First-principles data

DFT-LDA predicts that the KBiSeTe(11-20) surface (R3m) (slab thickness = 4.4 Å) has an ionization potential of 4.7 eV.
HSE03 predicts that the CuPS(010) surface (Pnma) (slab thickness = 7.1 Å) has a calculated lowest direct bandgap of 0.161 eV.
vdW-DF-C09 gives the (110) surface of Mg2TiAu3 (P4/mmm) (4.5 Å film) a density of states within about 0.2 eV of the Fermi energy of 0.800 states/eV per atom, an electron spin polarization in an energy window around E_F of 14.75 % and a maximum atom-resolved spin moment of 1.135 μB.
HSE12s predicts that neutral O in an interstitial position (O_i) in Ru6IrAg (P4/mmm) (32-atom simulation cell) has a density of states within about 0.4 eV of the Fermi energy of 0.855 states/eV per atom.
DFT (PBEsol) gives the PtBiSb(001) surface (P213) (slab thickness = 9.9 Å) a calculated bandgap energy of 0.0 eV.
DFT-LDA gives the SrNiSi3(100) surface (I4mm) (slab thickness = 6.2 Å) a work function φ of 4.0 eV.
WC predicts that a neutral native In interstitial (In_i) in ordered In0.625Ga0.375As (Pm) (32-atom cell, μ_i = μ_i(pure element)) (remark: doubtful: it includes the strain energy of another functional's geometry) has an energy of formation of 2.8 eV.
MACE-MPA-0 (machine-learned potential) gives MgCd2Hg2Se5 (I-4m2) (remark: without LO-TO splitting) a top zone-centre optical mode of 270 1/cm.